First-principles data

We ran DFT (PBEsol) on iron substituting for manganese (site 1 of 2) in rhombohedral BiInMn2O6 [R3] (1 out of 8) and found that its energy of substitution is 1.4 eV.

We ran r2SCAN+rVV10 on arsenic substituting for phosphorus in trigonal CaCo2P2 [P3221] (dopant: As, 5.56%) and found that its theoretical energy separation between the highest filled and lowest empty states is 0.163 eV.

When a neutral missing titanium atom in orthorhombic Ti4MoSi3 [Cmmm] (32-atom simulation cell) is calculated with DFT (PBEsol), the electronic density of states near the Fermi level (within about 0.4 eV) is 0.731 states/eV per atom.

When a neutral germanium-on-scandium antisite defect (next to 6 Ga and 1 Ge) in orthorhombic Sc4Ga3Ge [Pmm2] (32-atom simulation cell) is calculated with DFT (LDA), the electronic density of states near the Fermi level (within about 0.4 eV) is 0.713 states/eV per atom.